Computed values

Formula & Case & Functional & Remark & Energy gained by binding H, relative to interstitial H 1.8 Å into a-Si$_{3}$N$_{4}$, for E$_{F}$ at the centre of the GaN gap [eV] & H binding energy (positive if bound) relative to interstitial H 1.8 Å into amorphous Si$_{3}$N$_{4}$, Fermi level at the CBM of GaN [eV] \\
\hline
an N vacancy with added H near the interface of Si3N4 on the polar faces of GaN & 5.1 Å into the amorphous Si3N4 from interface 1, the Ga face, (0001), of GaN against Si3N4 & HSE06 & one site in one model; includes a wider rearrangement of the stack; the passivant doesn't stay bonded at the defect; its rebonding leaves an atom further out short of a bond; its depth differs with its charge; not checked against measurements & -0.36 & 0.18 \\